Calculated properties

rearranged F-bearing amorphous HfO2 surface at an adsorbed HF coverage of 6.7 nm⁻², A = 1.20 nm² per surface cell / r2SCAN+rVV10 (remark: a rebuilt layer, which a real surface needn't reach; one patch of a glass that a learned potential made) / back bonds broken per computational cell: 10